Cd1 Mg1 Sn8 Te10 [P4/m] by DFT (PBEsol) → alloy formation enthalpy from the I4/m parent compounds CdSn4Te5 and MgSn4Te5 0.486 meV atom⁻¹